At the mTASK level, As3GaIn3P (No. 123) (-1.2% biaxial strain in the (001) plane) shows a N(E) within ~0.2 eV of EF of 0.455 states/eV per atom.

At the MVS level, A15 SnTa3 shows a N(E) within ~0.2 eV of EF of 0.899 states/eV per atom.

At the MGGAC level, Br (I4/mmm) shows a N(E) within ~0.2 eV of EF of 0.436 states/eV per atom and a mean Fermi speed of 12.52 10⁵ m/s.

At the PBEsol level, Mg3La3NiPd2 (P-62m) (+2% biaxial strain in the (10-10) plane) shows a N(E) within ~0.2 eV of EF of 0.767 states/eV per atom, a strain energy of 4.305 meV per atom and an average of the two in-plane principal stresses (tension taken as positive) of 1.521 GPa.

According to PBEsol, Au3In2PdSn3 (No. 156) has a N(E) within ~0.2 eV of EF of 0.351 states/eV per atom.

At the TM level, CoNi2Pt2Ru3 (No. 47) shows a N(E) within ~0.2 eV of EF of 1.296 states/eV per atom, a spin polarization around the Fermi energy of -10.68 % and a maximum local spin moment of 1.602 μ_B.

According to optPBE-vdW, HfSiTa (No. 189) (on the lattice of HfMoSi) has a N(E) within ~0.2 eV of EF of 0.908 states/eV per atom.

According to r2SCAN, CdGaHf4N2 (No. 187) has a N(E) within ~0.2 eV of EF of 0.329 states/eV per atom.